Relaxed structures from a DFT study of these cases:
- an O vacancy with added N near the interface of amorphous HfO2 on amorphous Al2O3
- an O vacancy near the interface of amorphous HfO2 on amorphous Al2O3

They can include metastable forms and reference structures, such as a clean host or a free molecule. Learned potentials proposed many of the starting structures, and made any amorphous part.

A periodic cell (Al52Hf40NO157, net moment 1 μB), relaxed in r2SCAN:
250
Lattice="11 0 0 0 11 0 0 0 23.3476" pbc="T T T"
Al 7.763 5.778 0.003
Al 3.295 7.199 0.021
O 0.734 4.561 0.15
Hf 0.035 6.607 0.214
Hf 4.669 2.343 0.448
Hf 1.169 9.544 0.351
O 2.39 0.217 0.543
O 9.649 3.129 0.518
O 3.74 5.488 0.529
O 7.118 7.299 0.654
Hf 8.156 1.88 0.797
Hf 4.507 10.031 0.963
O 10.062 8.298 1.119
Hf 8.066 8.994 1.052
O 1.718 7.639 1.183
O 4.409 7.858 1.332
O 8.588 0.028 1.486
O 7.468 5 1.593
O 0.965 1.986 1.682
O 6.312 9.867 1.774
Hf 5.344 5.863 1.857
O 4.392 1.189 2.011
O 5.047 3.801 1.975
O 10.192 5.723 2.026
Hf 0.063 3.827 2.149
O 0.865 9.881 2.37
O 7.055 1.797 2.632
O 3.42 9.972 2.636
Hf 2.329 0.759 2.748
O 1.638 4.448 3.049
Hf 2.881 8.037 3.069
Hf 10.652 8.309 3.125
O 8.437 9.046 3.146
Hf 8.412 5.293 3.335
O 3.896 6.32 3.335
Hf 7.387 10.914 3.351
O 9.536 3.519 3.531
O 6.585 6.487 3.494
Hf 5.282 2.666 3.671
O 1.183 7.185 3.74
O 3.471 1.856 4.134
O 9.398 6.985 4.199
O 7.075 3.994 4.343
O 1.238 0.896 4.438
O 8.95 0.578 4.5
O 4.487 4.257 4.629
Hf 2.585 5.207 4.607
Hf 7.439 7.965 4.726
O 6.329 9.773 4.692
O 3.199 8.594 4.943
O 10.764 9.16 4.958
Hf 8.372 2.536 5.052
O 6.442 1.599 5.187
Hf 10.754 0.108 5.47
O 1.891 3.546 5.553
Hf 5.679 5.579 5.671
O 7.713 6.077 5.763
O 5.729 7.61 5.853
Hf 4.627 9.314 6.021
O 4.179 0.302 6.09
Hf 2.617 1.654 6.072
O 10.042 5.12 6.109
O 1.319 6.067 6.09
Hf 10.539 7.211 6.077
O 10.275 2.092 6.204
O 8.547 8.645 6.217
O 3.793 5.89 6.503
O 1.431 0.04 6.804
O 8.083 3.203 6.907
O 4.324 2.849 7.045
Hf 0.636 4.155 7.002
Hf 5.646 1.275 7.218
O 0.922 8.226 7.333
O 9.915 10.632 7.395
Hf 8.402 5.148 7.451
O 7.736 0.859 7.594
O 6.249 5.032 7.554
Hf 7.936 9.866 7.601
Hf 2.539 6.953 7.729
O 5.896 10.125 7.676
O 1.618 2.456 7.82
O 9.596 6.967 7.851
O 3.71 8.697 7.857
Hf 9.45 1.821 8.092
O 10.04 3.836 8.369
O 1.482 5.303 8.446
Hf 0.695 9.97 8.35
O 3.935 0.775 8.661
Hf 4.844 4.059 8.664
O 6.011 2.413 8.954
O 0.029 0.834 9.311
O 4.097 5.941 9.324
O 8.42 9.289 9.393
Hf 4.346 9.903 9.427
O 8.376 5.552 9.521
Hf 2.291 1.663 9.569
O 2.176 10.34 9.735
O 3.119 3.567 9.757
Hf 9.469 7.428 9.847
O 2.106 7.299 9.928
O 10.985 8.795 9.959
O 9.004 2.236 10.113
O 5.857 8.444 10.057
Hf 9.579 4.193 10.418
Hf 2.064 5.264 10.383
O 5.949 10.958 10.409
O 0.617 3.755 10.653
Hf 5.671 1.901 10.912
O 5.628 3.997 10.857
Hf 4.625 7.079 10.905
O 10.554 6.089 10.971
Hf 7.299 9.62 11.116
Hf 10.282 0.827 11.248
O 3.796 1.49 11.219
O 3.668 8.886 11.188
Hf 1.561 8.911 11.371
O 1.373 1.459 11.46
O 8.415 7.874 11.499
O 8.377 0.24 11.903
O 3.241 5.946 12.002
O 6.22 6.441 12.072
N 8.415 4.328 12.176
Al 6.549 4.687 12.162
O 10.964 10.186 12.171
Al 0.851 3.086 12.295
Al 2.782 1.188 12.679
O 6.515 2.035 12.741
O 10.37 2.188 12.727
O 1.14 7.409 12.746
Al 10.743 6.257 12.76
O 0.678 4.76 13.048
Al 7.537 7.314 12.999
O 6.851 9.072 13.014
O 2.185 10.432 13.109
O 2.256 2.862 13.37
Al 8.149 1.14 13.504
O 9.072 6.322 13.539
O 4.26 0.632 13.626
Al 2.727 6.61 13.609
O 6.575 4.512 13.946
Al 0.351 10.547 13.943
O 3.557 8.176 13.951
Al 8.38 4.404 14.12
Al 5.61 1.539 14.219
Al 3.573 10.005 14.242
O 9.555 0.247 14.399
O 8.556 2.644 14.436
O 4.374 5.833 14.482
O 6.903 0.395 14.606
Al 1.491 4.108 14.664
Al 6.804 9.622 14.71
O 6.758 7.334 14.77
O 0.847 1.108 14.851
Al 10.233 2.069 14.921
Al 4.867 7.503 15.019
O 0.322 9.185 14.955
O 1.938 5.845 15.053
Al 5.347 4.571 15.188
O 10.765 3.855 15.26
O 5.134 9.451 15.314
O 5.194 2.745 15.48
O 8.236 9.193 15.673
O 8.401 5.156 15.831
O 3.103 10.853 15.756
Al 2.153 1.338 16.023
O 2.316 3.19 15.979
Al 8.192 7.365 15.952
Al 9.229 10.662 16.217
O 9.931 7.059 16.272
Al 10.218 5.182 16.447
Al 0.065 8.433 16.448
O 9.854 1.446 16.552
O 4.232 7.301 16.67
Al 2.282 6.265 16.804
O 5.813 4.914 16.912
Al 4.305 10.302 17.01
O 1.592 7.878 17.205
Al 5.521 2.357 17.251
O 0.73 5.458 17.325
Al 7.592 4.725 17.386
O 10.376 9.846 17.392
O 5.357 0.663 17.508
O 7.23 2.905 17.465
O 7.294 7.153 17.496
O 8.007 0.142 17.555
Al 8.595 1.811 17.643
O 2.51 1.558 17.728
Al 2.494 3.392 17.769
Al 5.541 7.606 17.804
O 3.167 5.147 17.893
O 9.566 4.434 17.987
O 5.474 9.315 17.991
O 2.918 10.087 18.19
O 4.398 3.157 18.452
Al 4.865 4.976 18.479
Al 6.75 10.42 18.573
Al 2.063 8.682 18.682
O 1.14 3.537 18.955
Al 0.161 5.046 19.017
O 7.582 5.198 19.124
Al 10.626 10.44 19.085
Al 2.657 0.529 19.243
O 9.163 2.15 19.239
O 5.227 6.601 19.181
Al 7.955 7.075 19.267
O 7.574 8.995 19.425
O 0.825 0.652 19.508
O 9.657 6.99 19.518
O 0.577 9.038 19.572
Al 8.794 3.937 19.655
O 1.078 6.305 19.938
O 2.986 7.991 19.984
O 6.674 0.51 20.092
Al 0.951 2.301 20.197
O 2.709 2.009 20.302
O 5.317 4.478 20.297
O 9.43 10.824 20.331
Al 3.93 3.24 20.402
Al 10.965 7.623 20.424
Al 8.239 1.34 20.55
O 3.76 10.689 20.528
O 10.262 4.325 20.575
Al 2.648 6.361 20.776
O 7.816 3.113 20.917
Al 5.696 6.157 20.978
O 7.197 7.107 20.967
O 2.939 4.579 21.117
Al 7.216 8.853 21.14
Al 3.952 8.945 21.153
Al 5.255 0.371 21.256
O 5.032 2.301 21.444
O 5.63 9.453 21.567
Al 6.346 3.559 21.66
O 4.295 7.024 21.721
O 0.444 2.451 21.91
O 0.072 8.15 22.14
Al 9.557 10.658 22.071
O 8.487 1.042 22.309
Al 10.358 3.919 22.356
O 6.385 5.179 22.411
O 1.917 6.398 22.43
O 8.375 9.363 22.399
O 9.421 5.599 22.735
O 3.096 9.017 22.798
Al 2.485 4.612 22.897
O 0.068 10.995 22.874
O 5.143 0.458 23.04
O 2.799 2.85 23.236
Al 1.322 1.6 23.283
O 6.6 2.782 23.315

A periodic cell (Al52Hf40NO157, charge +3, net moment 2 μB), relaxed in r2SCAN:
250
Lattice="11 0 0 0 11 0 0 0 23.3476" pbc="T T T"
Al 3.309 7.174 0.036
O 0.753 4.525 0.146
Hf 0.065 6.566 0.228
Hf 1.198 9.505 0.335
Hf 4.697 2.316 0.448
O 9.675 3.109 0.519
O 3.764 5.468 0.55
O 2.435 0.176 0.553
O 7.099 7.258 0.652
Hf 8.18 1.864 0.815
Hf 4.52 10.007 0.972
O 10.064 8.248 1.137
Hf 8.075 8.941 1.071
O 1.735 7.617 1.207
O 4.417 7.844 1.344
O 8.582 10.993 1.476
O 7.514 4.997 1.594
O 0.97 1.936 1.67
Hf 5.411 5.842 1.804
O 6.32 9.818 1.796
O 4.442 1.164 2.022
O 5.096 3.775 1.959
O 10.23 5.691 2.041
Hf 0.067 3.769 2.112
O 0.916 9.853 2.369
Hf 2.343 0.715 2.726
O 7.121 1.799 2.697
O 3.481 9.952 2.702
O 1.702 4.404 2.929
Hf 2.95 8.023 3.093
Hf 10.736 8.257 3.096
O 8.462 9.038 3.152
Hf 8.467 5.298 3.333
Hf 7.389 10.878 3.319
O 3.994 6.322 3.37
O 9.546 3.5 3.519
O 6.62 6.498 3.484
Hf 5.28 2.633 3.653
O 1.262 7.114 3.714
O 3.462 1.819 4.11
O 9.46 7.001 4.184
O 7.072 4.01 4.335
O 1.232 0.859 4.409
O 8.932 0.533 4.503
Hf 2.581 5.173 4.464
O 4.478 4.236 4.561
Hf 7.497 7.986 4.721
O 6.363 9.78 4.732
O 10.823 9.12 4.946
Hf 8.37 2.505 4.99
O 3.226 8.458 5.044
O 6.423 1.629 5.244
Hf 10.746 0.08 5.42
O 1.873 3.537 5.47
Hf 5.747 5.595 5.451
O 7.792 6.07 5.655
O 5.769 7.594 5.862
Hf 2.594 1.627 6.005
O 1.417 6.094 6.035
Hf 4.665 9.318 6.025
O 4.164 0.282 6.106
O 10.278 2.049 6.13
O 10.115 5.151 6.079
Hf 10.558 7.236 6.068
O 8.588 8.657 6.235
O 3.884 5.675 6.615
O 1.404 0.038 6.802
O 4.253 2.8 6.82
O 8.178 3.193 6.872
Hf 0.729 4.229 6.932
Hf 5.625 1.322 7.221
O 0.942 8.217 7.332
O 6.321 5.005 7.35
Hf 8.41 5.148 7.359
O 9.893 10.668 7.401
Hf 2.623 7 7.583
Hf 7.903 9.9 7.583
O 7.699 0.899 7.671
O 5.866 10.191 7.697
O 1.604 2.5 7.794
O 9.581 6.954 7.843
O 3.714 8.732 7.885
Hf 9.466 1.802 8.006
Hf 4.666 4.221 8.176
O 10.167 3.844 8.279
Hf 0.664 9.968 8.314
O 1.54 5.425 8.433
O 3.858 0.915 8.659
O 5.858 2.7 8.932
O 4.129 5.969 9.281
O 0.026 0.828 9.373
O 8.377 9.32 9.38
Hf 4.296 10.089 9.43
O 8.381 5.467 9.475
Hf 2.171 1.717 9.567
O 3.278 3.539 9.602
O 2.108 10.409 9.728
Hf 9.401 7.441 9.822
O 0.005 8.7 9.901
O 9.058 2.31 10.01
O 5.775 8.559 9.979
O 2.298 7.339 10.125
Hf 9.756 4.213 10.157
Hf 2.334 5.238 10.264
O 5.811 0.099 10.464
O 0.885 3.796 10.556
Hf 4.47 7.333 10.797
Hf 5.371 2.192 10.876
O 10.468 6.07 10.96
Hf 7.182 9.711 11.065
O 3.511 1.497 11.239
Hf 10.187 0.802 11.268
Hf 1.528 8.973 11.332
O 3.637 9.129 11.257
O 8.277 7.85 11.437
O 5.112 3.992 11.558
O 8.283 0.298 11.756
O 1.053 1.573 11.786
O 3.328 5.941 12.124
O 5.895 6.679 12.149
O 10.926 10.124 12.076
O 10.033 3.035 12.226
Al 0.97 3.328 12.265
N 8.989 3.788 12.295
O 6.451 1.956 12.666
Al 10.647 6.282 12.712
Al 2.667 1.245 12.789
Al 5.162 5.194 12.78
O 0.997 7.498 12.804
Al 7.398 7.332 12.924
O 6.862 9.142 12.991
O 0.701 4.892 13.09
O 2.072 10.455 13.207
Al 8.035 1.279 13.34
O 2.294 3.007 13.396
O 8.937 6.167 13.417
O 9.855 0.899 13.58
Al 2.474 6.704 13.564
O 4.174 0.672 13.67
O 6.537 4.565 13.891
Al 0.31 10.712 13.869
O 3.459 8.142 13.991
Al 5.6 1.526 14.177
Al 8.257 4.555 14.174
Al 3.546 10.01 14.262
O 8.544 2.792 14.387
O 4.487 5.694 14.426
O 6.992 0.443 14.578
Al 1.559 4.126 14.742
O 6.737 7.313 14.728
Al 6.794 9.675 14.681
O 0.874 1.225 14.887
Al 10.22 2.139 14.957
Al 4.853 7.496 14.98
O 2.017 5.863 15.083
O 5.117 9.447 15.238
O 10.763 9.669 15.181
O 10.814 3.854 15.295
Al 5.462 4.492 15.311
O 5.251 2.706 15.497
O 8.178 9.177 15.666
O 3.062 10.806 15.793
O 8.391 5.222 15.854
Al 8.167 7.336 15.935
O 2.394 3.199 16.023
Al 2.189 1.344 16.07
O 9.968 7.089 16.129
O 9.64 1.211 16.328
Al 9.268 10.414 16.406
Al 10.252 5.222 16.453
Al 0.049 8.474 16.478
O 4.264 7.218 16.627
Al 2.339 6.287 16.839
O 5.871 4.896 16.979
Al 4.284 10.29 17.05
O 1.618 7.941 17.142
Al 5.541 2.307 17.281
O 0.746 5.523 17.338
O 7.26 2.856 17.428
Al 7.657 4.691 17.433
O 5.364 0.622 17.514
O 7.335 7.13 17.502
O 8.01 0.003 17.642
Al 8.543 1.672 17.611
O 10.342 9.688 17.628
O 2.542 1.541 17.763
Al 2.562 3.377 17.819
Al 5.571 7.551 17.794
O 9.581 4.416 17.946
O 3.202 5.152 17.937
O 5.468 9.26 17.954
O 2.92 10.074 18.226
O 4.429 3.136 18.462
Al 4.902 4.948 18.537
Al 6.734 10.324 18.639
Al 2.082 8.658 18.707
O 1.159 3.53 18.934
Al 0.188 5.046 19.028
O 9.169 2.079 19.175
O 7.631 5.152 19.156
O 5.3 6.575 19.198
Al 10.675 10.382 19.24
Al 2.673 0.51 19.288
Al 7.977 7.031 19.307
O 0.839 0.648 19.534
O 9.697 6.964 19.508
O 7.544 8.911 19.474
Al 8.832 3.864 19.643
O 0.667 9.01 19.695
O 3.057 7.93 19.949
O 1.108 6.282 19.959
O 6.686 0.458 20.11
Al 0.97 2.31 20.203
O 2.727 2.002 20.315
O 5.346 4.445 20.318
O 9.437 10.783 20.401
Al 3.957 3.213 20.45
Al 10.987 7.58 20.466
O 3.782 10.66 20.549
Al 8.263 1.283 20.55
O 10.296 4.266 20.551
Al 2.682 6.33 20.791
O 7.848 3.056 20.898
Al 5.724 6.121 21.016
O 7.251 7.037 21.035
O 2.965 4.552 21.137
Al 7.227 8.788 21.199
Al 3.974 8.903 21.156
Al 5.281 0.329 21.283
O 5.064 2.264 21.465
O 5.643 9.408 21.595
Al 6.39 3.512 21.672
O 4.317 6.99 21.737
O 0.464 2.423 21.915
Al 9.555 10.643 22.147
O 0.086 8.116 22.176
O 8.494 1.03 22.33
Al 10.385 3.888 22.35
O 6.391 5.126 22.445
O 1.94 6.37 22.445
O 8.389 9.327 22.436
O 9.454 5.565 22.723
O 3.105 8.981 22.795
Al 2.511 4.581 22.92
O 0.096 10.975 22.895
O 5.183 0.423 23.061
O 2.822 2.815 23.244
Al 1.346 1.559 23.276
O 6.635 2.749 23.329
Al 7.795 5.757 23.329

A periodic cell (Al52Hf40NO157, charge +4, net moment 1 μB), relaxed in r2SCAN:
250
Lattice="11 0 0 0 11 0 0 0 23.3476" pbc="T T T"
O 6.614 2.757 0.007
O 0.753 4.506 0.149
Al 3.335 7.14 0.051
Hf 0.081 6.55 0.221
Hf 1.204 9.485 0.342
Hf 4.686 2.292 0.449
O 9.663 3.103 0.514
O 2.435 0.164 0.558
O 3.787 5.429 0.568
O 7.12 7.246 0.653
Hf 8.175 1.85 0.801
Hf 4.539 9.991 0.968
O 10.097 8.238 1.137
Hf 8.107 8.923 1.061
O 1.746 7.606 1.238
O 4.44 7.774 1.399
O 8.593 10.984 1.468
O 7.521 4.986 1.592
O 0.952 1.914 1.67
Hf 5.468 5.806 1.786
O 6.338 9.788 1.775
O 4.468 1.125 2.033
O 5.09 3.752 2.04
Hf 0.05 3.749 2.102
O 10.24 5.698 2.057
O 0.907 9.849 2.376
Hf 2.305 0.672 2.718
O 7.11 1.768 2.691
O 3.476 9.91 2.682
O 1.686 4.387 2.914
Hf 3.038 7.969 3.094
Hf 10.797 8.187 3.085
O 8.488 9.024 3.144
Hf 8.466 5.298 3.348
Hf 7.42 10.849 3.298
O 9.524 3.5 3.525
O 4.08 6.207 3.484
O 6.639 6.516 3.466
Hf 5.288 2.515 3.634
O 1.352 7.041 3.704
O 3.433 1.792 4.088
O 9.486 6.994 4.194
O 7.016 4.009 4.328
O 1.201 0.86 4.407
O 8.923 0.529 4.506
Hf 2.468 5.208 4.468
O 4.388 4.151 4.631
Hf 7.516 7.994 4.709
O 6.362 9.774 4.703
O 10.865 9.087 4.923
Hf 8.358 2.502 4.998
O 3.262 8.443 5.028
O 6.421 1.614 5.245
Hf 10.726 0.049 5.419
Hf 5.735 5.641 5.436
O 1.822 3.554 5.462
O 7.783 6.063 5.629
O 5.792 7.613 5.872
Hf 2.551 1.622 5.98
Hf 4.67 9.342 6.021
O 4.148 0.301 6.095
O 10.248 2.037 6.129
O 10.094 5.169 6.108
O 1.377 6.118 6.059
Hf 10.522 7.262 6.105
O 8.608 8.678 6.216
O 3.864 5.696 6.602
O 4.277 2.875 6.692
O 1.387 0.04 6.79
O 8.15 3.204 6.872
Hf 0.712 4.247 6.957
Hf 5.628 1.335 7.22
O 6.303 5.064 7.342
Hf 8.392 5.154 7.372
O 0.924 8.234 7.353
O 9.886 10.668 7.406
Hf 2.606 7.029 7.604
Hf 7.902 9.9 7.589
O 7.689 0.899 7.668
O 5.863 10.21 7.674
O 1.617 2.511 7.775
O 9.53 6.982 7.858
O 3.706 8.76 7.872
Hf 9.456 1.804 8.011
Hf 4.649 4.271 8.156
O 10.154 3.838 8.284
Hf 0.661 9.992 8.334
O 1.53 5.441 8.443
O 3.859 0.956 8.617
O 5.829 2.727 8.88
O 4.127 5.996 9.264
O 0.02 0.854 9.366
O 8.375 9.339 9.387
Hf 4.292 10.12 9.423
O 8.377 5.465 9.484
Hf 2.164 1.748 9.57
O 3.28 3.568 9.578
O 2.114 10.449 9.725
Hf 9.401 7.455 9.841
O 0.003 8.72 9.911
O 9.038 2.316 10.012
O 5.767 8.588 9.962
O 2.301 7.36 10.102
Hf 9.751 4.216 10.168
Hf 2.333 5.256 10.273
O 5.817 0.129 10.432
O 0.897 3.796 10.546
Hf 4.472 7.358 10.791
Hf 5.381 2.219 10.862
O 10.472 6.076 10.961
Hf 7.173 9.73 11.069
O 3.524 1.52 11.223
O 3.635 9.152 11.246
Hf 10.183 0.815 11.276
Hf 1.527 8.988 11.348
O 8.272 7.87 11.441
O 5.125 4.021 11.528
O 8.277 0.309 11.758
O 1.065 1.58 11.769
O 3.328 5.959 12.108
O 5.896 6.699 12.138
O 10.925 10.137 12.077
O 10.044 3.045 12.218
Al 0.976 3.333 12.263
N 8.991 3.789 12.3
O 6.442 1.969 12.656
Al 10.653 6.288 12.716
Al 2.675 1.25 12.778
Al 5.174 5.208 12.769
O 1.006 7.506 12.797
Al 7.395 7.347 12.928
O 6.85 9.156 12.99
O 0.714 4.901 13.082
O 2.072 10.46 13.2
Al 8.031 1.294 13.34
O 2.299 3.008 13.393
O 8.94 6.175 13.412
O 9.857 0.914 13.572
Al 2.485 6.706 13.566
O 4.175 0.672 13.658
O 6.536 4.574 13.885
Al 0.311 10.722 13.874
O 3.464 8.151 13.985
Al 5.593 1.536 14.171
Al 8.256 4.568 14.174
Al 3.547 10.016 14.261
O 8.543 2.803 14.382
O 4.483 5.704 14.411
O 6.988 0.458 14.573
Al 1.562 4.13 14.743
O 6.738 7.318 14.725
Al 6.793 9.69 14.683
O 0.873 1.231 14.888
Al 10.222 2.148 14.957
Al 4.855 7.506 14.979
O 2.018 5.868 15.084
O 5.117 9.454 15.242
O 10.766 9.673 15.181
O 10.815 3.863 15.289
Al 5.455 4.501 15.306
O 5.244 2.714 15.491
O 8.178 9.183 15.662
O 3.062 10.81 15.791
O 8.392 5.229 15.853
Al 8.17 7.342 15.935
O 2.394 3.202 16.025
Al 2.189 1.347 16.072
O 9.972 7.094 16.129
O 9.633 1.214 16.321
Al 9.271 10.415 16.405
Al 10.253 5.228 16.455
Al 0.056 8.477 16.479
O 4.267 7.217 16.625
Al 2.341 6.288 16.842
O 5.869 4.9 16.975
Al 4.288 10.29 17.047
O 1.623 7.941 17.149
Al 5.537 2.309 17.275
O 0.749 5.523 17.343
O 7.256 2.859 17.418
Al 7.656 4.693 17.429
O 5.366 0.623 17.513
O 7.338 7.131 17.503
O 8.013 0.001 17.645
Al 8.535 1.673 17.605
O 10.345 9.689 17.626
O 2.546 1.542 17.766
Al 2.562 3.38 17.82
Al 5.573 7.548 17.795
O 9.58 4.419 17.947
O 3.204 5.153 17.943
O 5.47 9.258 17.955
O 2.928 10.07 18.23
O 4.433 3.137 18.469
Al 4.906 4.949 18.537
Al 6.736 10.321 18.637
Al 2.09 8.656 18.715
O 1.164 3.529 18.941
Al 0.187 5.042 19.03
O 9.152 2.083 19.172
O 7.626 5.148 19.156
O 5.303 6.575 19.204
Al 10.678 10.38 19.236
Al 2.676 0.504 19.288
Al 7.98 7.027 19.306
O 0.842 0.644 19.533
O 9.698 6.959 19.516
O 7.541 8.906 19.48
Al 8.826 3.862 19.643
O 0.669 9.008 19.697
O 1.107 6.268 19.979
O 3.054 7.924 19.971
O 6.681 0.453 20.113
Al 0.976 2.303 20.202
O 2.732 1.992 20.323
O 5.352 4.442 20.328
Al 3.962 3.206 20.445
O 9.44 10.789 20.397
Al 8.257 1.282 20.545
Al 10.992 7.577 20.465
O 10.293 4.258 20.551
O 3.779 10.644 20.565
Al 2.683 6.317 20.802
O 7.853 3.057 20.919
Al 5.73 6.116 21.016
O 7.26 7.028 21.045
O 2.97 4.538 21.15
Al 7.233 8.78 21.203
Al 3.982 8.891 21.171
Al 5.279 0.322 21.282
O 5.063 2.26 21.478
O 5.651 9.401 21.621
Al 6.385 3.512 21.679
O 4.327 6.978 21.753
O 0.46 2.41 21.914
Al 9.562 10.642 22.138
O 0.118 8.103 22.182
O 8.48 1.017 22.329
Al 10.386 3.875 22.34
O 8.412 9.313 22.43
O 6.388 5.124 22.465
O 1.96 6.352 22.471
O 9.47 5.559 22.725
O 3.141 8.956 22.838
Al 2.516 4.558 22.928
O 0.102 10.961 22.898
O 5.173 0.42 23.064
Al 1.334 1.538 23.272
O 2.816 2.793 23.259
Al 7.812 5.753 23.315
